Calculated properties

| Compound | System | Method | Remark | Result |
|---|---|---|---|---|
| bare α-Al2O3(0001) | Si atom (in C4H12NSi; bonded to 2 C and N, and to O of the surface) of reacted SiMe2(NMe2)2 (split into C4H12NSi (on Al and O) and C2H6N (on Al)), coverage 0.73 per nm² | HSE06 ΔSCF on r²SCAN+rVV10 geometries | not checked against measurements; other products may be lower | Si 2p3/2 XPS peak shift in binding energy, referenced to the Si site bonded to 2 N and 2 C in SiMe2(NMe2)2 gas 0.75 eV |
| OH-terminated amorphous SiO2 (4.1 OH nm⁻²) | Si atom (in Cl2HOSi; bonded to O and 2 Cl, and to O of the surface) of the adsorbed product of the step O-SiCl3* + H2O → O-SiCl2(OH)* + HCl (earlier: SiCl4 binds at O-H and loses Cl as HCl), θ = 0.69 nm⁻² | HSE06 ΔSCF on r²SCAN+rVV10 geometries | not checked against measurements; one small patch, and a learned potential made the glass; the surface is metastable, as it has a lower form; the product may have lower forms | Si 2p3/2 core-level shift with respect to Si bound to 4 Cl atoms in gaseous SiCl4 -1.12 eV |